We ran RPBE//rev-vdW-DF2 on the loss of one O atom from adsorbed MoOCl4 to the Mo(321) surface, leaving MoCl4* and O*, at a chlorine precoverage of 7.2 atoms per nm² (1.11 nm² cell) (remark: this method puts whole depositions too far uphill; an adsorbed state may be short-lived; it may split as it lands; the layer rearranges into a higher form than its reference, and a lower one may exist) and found that its energy of reaction with all species adsorbed separately is -1.06 eV.

When the reaction O-H* + O-Sn(NMe2)3* → (O)2Sn(NMe2)2* + HNMe2 (later ligand exchange; following O-H* + Sn(NMe2)4 → O-Sn(NMe2)3* + HNMe2; the grafted Sn is bonded to one O of the surface) on Si(100)-(2×1), with one OH and one H on each dimer, and every OH on the same side of the row (1.18 nm² cell) is calculated with HSE06-D3(BJ)//r²SCAN+rVV10 with a ωB97M-V cluster correction (remark: not checked against measurements; may be largely strain), the reaction energy to the separated products is 0.27 eV, the energy of reaction to the adsorbed products, without desorption is -0.29 eV and the energy cost of releasing the product molecule from the surface into the gas phase is 0.56 eV.

We ran RPBE//rev-vdW-DF2 on the reaction Mo(cyclo[CCHCHCHCHCH])* → Mo* + cyclo[CCHCHCHCHCH]* on Mo/Si-terminated tetragonal MoSi2(110) (remark: this method puts whole depositions too far uphill) and found that its energy of reaction with all species adsorbed separately is 1.63 eV.

We ran optB88-vdW//rev-vdW-DF2 on the reaction CuCl* → Cu* + Cl* on Al/Cu-terminated θ-CuAl2(101) (remark: this method puts whole depositions too far uphill) and found that its energy of reaction with all species adsorbed separately is -0.17 eV.